Calculated properties

tetragonal Ti₈Fe₃Ni [#89] by hybrid DFT (HSE06) => density of states within about 0.4 eV of the Fermi energy 0.612 states/eV per atom